{"formula": "Ti3BeB5 (titanium beryllium boride)", "sg": "No. 155", "xc": "phonons alone in PBEsol, at 300 K", "electronic mean free path ℓ at T = 300 K [nm]": 19.3}
{"formula": "Mg2TiAlB8", "sg": "P6/mmm", "xc": "phonons alone in PBEsol, at 300 K", "electronic mean free path ℓ at T = 300 K [nm]": 24.6}
{"formula": "Na2Ca2N", "sg": "P-3m1", "xc": "phonons alone in PBEsol, at 300 K", "electronic mean free path ℓ at T = 300 K [nm]": 26.4}
{"formula": "L12 ScAl3", "sg": "Pm-3m", "xc": "phonons alone in PBEsol, at 300 K", "electronic mean free path ℓ at T = 300 K [nm]": 22.2}
{"formula": "HfSiTe", "sg": "No. 129", "xc": "phonons alone in PBEsol, at 300 K", "remark": "relaxed again to a c axis 8% shorter than its try's", "electronic mean free path ℓ at T = 300 K [nm]": 18.5}
{"formula": "V-Cr-Fe compound V2CrFe", "sg": "No. 225", "xc": "phonons alone in PBEsol, at 300 K", "electronic mean free path ℓ at T = 300 K [nm]": 14.1}
{"formula": "Th3YC2As2", "sg": "No. 160", "xc": "the Boltzmann equation for a metal (on r²SCAN's electron-phonon coupling, with PBEsol's spin-orbit correction)", "electronic mean free path ℓ at T = 300 K [nm]": 3.6, "electron-phonon resistivity ρ_e-ph at T = 300 K [micro-ohm cm]": 112.92, "line resistivity at 8 nm linewidth and 300 K (square cross-section, r2SCAN with any spin-orbit coupling correction) [micro-ohm cm]": 105.4, "r2SCAN Drude scattering time τ of electrons at 300 K, including any SOC correction [fs]": 6.9, "resistivity anisotropy ρ_max/ρ_min (r2SCAN, with any spin-orbit correction)": 6.99, "phonon-limited resistivity at 300 K along the most conductive direction (r2SCAN, with any spin-orbit correction) [micro-ohm cm]": 80.67}
{"formula": "DyCu2Si2 (dysprosium copper silicide)", "sg": "No. 139", "xc": "phonons alone in PBEsol, at 300 K", "electronic mean free path ℓ at T = 300 K [nm]": 17.8}
{"formula": "Ti5Cd4C3 (titanium cadmium carbide)", "sg": "No. 166", "xc": "phonons alone in PBEsol, at 300 K", "electronic mean free path ℓ at T = 300 K [nm]": 10.6}
{"formula": "TbB2C2", "sg": "No. 127", "xc": "phonons alone in PBEsol, at 300 K", "electronic mean free path ℓ at T = 300 K [nm]": 11.5}
{"formula": "TaWCN", "sg": "Pmm2", "xc": "phonons alone in r²SCAN, at 300 K", "electronic mean free path ℓ at T = 300 K [nm]": 42.0}
{"formula": "Zr3B4S", "sg": "No. 194", "xc": "phonons alone in PBEsol, at 300 K", "electronic mean free path ℓ at T = 300 K [nm]": 33.2}
{"formula": "Zr4AlN2 (zirconium aluminum nitride)", "sg": "No. 63", "xc": "phonons alone in r²SCAN, at 300 K", "electronic mean free path ℓ at T = 300 K [nm]": 5.5, "electron-phonon resistivity ρ_e-ph at T = 300 K [micro-ohm cm]": 41.13}
{"formula": "HoNiZnSi2", "sg": "I-4m2", "xc": "phonons alone in r²SCAN, at 300 K", "electronic mean free path ℓ at T = 300 K [nm]": 17.0}
{"formula": "Y-Rh-Au compound Y5RhAu9", "sg": "No. 8", "xc": "phonons alone in PBEsol, at 300 K", "electronic mean free path ℓ at T = 300 K [nm]": 10.4}
{"formula": "Zr5In3B (zirconium indium boride)", "sg": "No. 193", "xc": "phonons alone in PBEsol, at 300 K", "electronic mean free path ℓ at T = 300 K [nm]": 2.7}
{"formula": "ScCoB2 (scandium cobalt boride)", "sg": "No. 63", "xc": "phonons alone in PBEsol, at 300 K", "electronic mean free path ℓ at T = 300 K [nm]": 6.6}
{"formula": "Dy-Zn-Ga compound DyZnGa", "sg": "No. 187", "xc": "phonons alone in r²SCAN, at 300 K", "electronic mean free path ℓ at T = 300 K [nm]": 26.4}
{"formula": "YAlSi (yttrium aluminum silicide)", "sg": "No. 63", "xc": "phonons alone in PBEsol, at 300 K", "electronic mean free path ℓ at T = 300 K [nm]": 12.4}
{"formula": "Y3C2", "sg": "P-3m1", "xc": "phonons alone in r²SCAN, at 300 K", "electronic mean free path ℓ at T = 300 K [nm]": 9.8, "intrinsic (phonon-limited) resistivity ρ_e-ph at T = 300 K (r²SCAN plus SOC correction, if any) [micro-ohm cm]": 41.67}
{"formula": "Sc5MgB4N4", "sg": "R-3m", "xc": "phonons alone in PBEsol, at 300 K", "electronic mean free path ℓ at T = 300 K [nm]": 15.0}
{"formula": "Sc-Mg-Au compound ScMgAu2", "sg": "No. 225", "xc": "phonons alone in PBEsol, at 300 K", "electronic mean free path ℓ at T = 300 K [nm]": 7.6}
{"formula": "Mg3Pd6Sn", "sg": "P4/mmm", "xc": "phonons alone in PBEsol, at 300 K", "electronic mean free path ℓ at T = 300 K [nm]": 14.2}
{"formula": "Mg-Hf-Ir-Ag compound Mg2HfIr2Ag", "sg": "No. 123", "xc": "phonons alone in PBEsol, at 300 K", "electronic mean free path ℓ at T = 300 K [nm]": 20.7}